Computed values

molybdenum cobalt silicide MoCoSi (F-43m) / PBE (remark: doubtful) / DOS within ~0.4 eV of E_F: 1.035 states/eV per atom / spin polarization near the Fermi level: 35.02 %
HfZrTiN3 (Imm2), C substituting for N (site 1 of 3), 16.7% C / PBEsol / DOS within ~0.4 eV of E_F: 0.330 states/eV per atom